First-principles data

CaZn3S2Se2 (R3m) was studied in r²SCAN+rVV10, where its volume equals 23 Å³/atom.
Ge2 La1 Pt1 Sn1 (#107) was studied in AM05, where its volume equals 22 Å³/atom.